First-principles data

[DFT-HSE06] Al2MgO4 spinel (space group #227), Ag at the Mg position: shortest Ag–O bond length, q = +2 = 2.01 Å, off-center distance of the Ag dopant, charge state +2 = 0.01 Å, shortest Ag–O bond length, q = +1 = 2.02 Å, off-center distance of the Ag dopant, charge state +1 = 0.08 Å, shortest Ag–O bond length, q = 0 = 2.05 Å, off-center distance of the Ag dopant, charge state 0 = 0.02 Å